With PET-MAD-S 1.6+D3(BJ) (machine-learned potential), we obtain for TiSn2S4Se2 in P-3m1 an E<sub>form</sub> of -0.83 eV atom⁻¹.